Q: What does DFT (PBEsol) give for the band of the rock of NH2 bonded to Si (one mode per cell) at the reacting site after the step N-MoCl4* + NH3 → N-MoCl3(NH2)* + HCl (earlier: MoCl5 binds at N-H and loses Cl as HCl; one surface proton had also moved) on β-Si3N4(0001) with 6.0 NH2 and 6.0 NH per nm² (1.5 nm² cell) (remark: not checked against measurements; the product may have lower forms; less sure, as it couples to atoms that were held)?
A: The infrared intensity per cell for polarization perpendicular to the surface is 0.6 km/mol.

Q: What does r2SCAN+rVV10 give for wurtzite GaN doped with 8.33% Y on the cation sites ((0001) epitaxial film, +3% biaxial strain, alloy modeled by one Ga44Y4N48 SQS) (remark: not checked against measurements)?
A: The static relative permittivity εr normal to c at constant strain is 11.18 and the static dielectric tensor component ε33 at fixed strain is 12.24.

Q: What does optB88-vdW//rev-vdW-DF2 give for the reaction HCHO* → CH2* + O* on Si-terminated NiSi2(111) (remark: the same calculation in rev-vdW-DF2 missed its lab check)?
A: The barrier height from the adsorbed reactant to the transition state is 0.98 eV and the transition-state level on the energy profile, with the gas-phase reactant as zero is -0.55 eV.

Q: What does ωB97M-V/SMD//B3LYP-D4 give for the intermediate in the aqueous oxidation of the Si-Ge bond of Si(GeH3)2(OH)-GeH3 (a cluster model of SiGe) by peracetic acid (3 further explicit waters, etchant at 1 mol/L, multistep oxidation; at this point: adduct)?
A: The Wiberg bond order (WBO) of the silicon–germanium bond to the leaving group is 0.86, the q_IAO(central Si) is 0.83 e and the partial charge on the leaving germanium from intrinsic atomic orbital analysis is 0.16 e.

Task: estimate the r2SCAN meta-GGA result for diffusion of the Al self-interstitial along the coincidence interface of NiAl(110) with Ru(0001) (matched at 8:15 surface cells, rotated by 30°, Ru strained by -0.2% and -2.2%) (remark: this method missed its lab check; an idealized interface; the defect's lowest form includes an antisite, and might come apart; may depend on the cell's width).
Answer: energy barrier to migration along [001] 0.75 eV, energy barrier to migration along [1-10] 0.73 eV, lowest-direction migration energy relative to bulk 0.35 eV and migration barrier in the easiest direction minus the bulk's, plus the segregation energy -2.73 eV

Task: estimate the ωB97M-V//ωB97X-D3(BJ) result for gaseous IrCl2(NH2) (name: amidodichloroiridium).
Answer: multiplicity of the electronic ground state 1

Q: What does LAK on r2SCAN geometries give for an In atom (bonded to 5 O; 3.27 Å from the defect) at an O vacancy holding two H (charge 0; as two H on metals; the missing O was bonded to 4 In; nearest metals In at 2.2 Å, In at 2.2 Å, In at 2.2 Å, In at 2.3 Å and In at 3.7 Å) in amorphous In-Ga-Zn-O (In:Ga:Zn = 4:1:1) (remark: such values missed their lab check, which had only other elements; a learned potential made the glass; includes a lasting rearrangement of the glass)?
A: The C_Q(¹¹⁵In) is 221 MHz.

Task: estimate the transition-state theory on RPBE//r2SCAN+rVV10 result for the etch step (*Ge)(*GeH)(*Si)Si(OH) + HF(g) → (*Ge)(*Si)SiF(OH) + *GeH2 (HF breaking the Si-Ge dimer bond) on (100) surface of Si0.5Ge0.5 whose dimers each carry OH on silicon and H on germanium, on alternate sides of the row (target Si bound before the step to O at 1.66 Å, another Si at 2.36 Å and two Ge neighbours at 2.40 and 2.46 Å, 2.46 Å bond severed, in-plane cell area 1.22 nm²) (remark: r2SCAN+rVV10 missed its lab check on barriers; one random arrangement of the alloy).
Answer: log₁₀ of the barrier-crossing rate (s⁻¹ per free site) from the gas phase at 25 °C and 1 Torr -18.4, log₁₀ of the barrier-crossing rate (s⁻¹ per free site) from the gas phase at 250 °C and 1 Torr -9.3, log₁₀ of the barrier-crossing rate (s⁻¹ per free site) from the gas phase at 600 °C and 1 Torr -4.4, decadic logarithm of the barrier-crossing rate constant in s⁻¹ from the adsorbed state at 25 °C -13.2, decadic logarithm of the barrier-crossing rate constant in s⁻¹ from the adsorbed state at 250 °C -2.0 and decadic logarithm of the barrier-crossing rate constant in s⁻¹ from the adsorbed state at 600 °C 4.0

Task: estimate the HSE06 on r2SCAN+rVV10 geometries result for non-polar orthorhombic (Pbcn) Hf0.5Zr0.5O2 with Ti on 9.38% of the cation sites (stress-free, one quasi-random Zr15Hf14Ti3O64 cell) (remark: not checked against measurements).
Answer: energy above the polar orthorhombic phase (Pca2_1) -6.7 meV per formula unit

Task: estimate the rev-vdW-DF2 result for the reaction H2O* → OH* + H* on Mo(110) precovered with 2.7 CH2CHCH2 per nm² (1.12 nm² cell) (remark: not checked against measurements).
Answer: reaction energy E_rxn, non-interacting separate adsorbates -1.39 eV

Q: What does HSE06 on r2SCAN geometries give for an O atom (neighbours Ga at 1.87 Å (which has 4 O), In at 2.12 Å (4 O), In at 2.16 Å (5 O); 2.61 Å from the defect) at an O vacancy holding one H (charge +1; as H on metal; the missing O was bonded to 2 In, 1 Ga and 1 Zn; nearest metals Ga at 1.8 Å, In at 2.2 Å, In at 2.3 Å, Zn at 2.4 Å and In at 3.6 Å) in amorphous InGaZnO4 (cooled at 270 K/ps) (remark: such values missed their lab check; a learned potential made the glass)?
A: The oxygen-17 quadrupolar coupling C_Q is 7.10 MHz and the quadrupolar asymmetry is 0.18.

Q: What does rev-vdW-DF2//r2SCAN+rVV10 give for the reaction Zn* + F* + Hhfac(g) → Zn(hfac)* + HF(g) at a top Zn atom (originally bonded to 4 F and 1 O) on fluorinated wz-ZnO(10-10), 11.9 F nm⁻² (in-plane supercell area: 1.34 nm2) (remark: not checked against measurements; the surface is metastable, as it has a lower form)?
A: The ΔE_uptake of the ligand is 0.00 eV.